Simulation summary

When a Tl_{Si} center in silicon (net charge -1 e) is calculated with HSE06 hybrid DFT, the Tl self-force constant (same in all directions) is 10.2 eV/Å².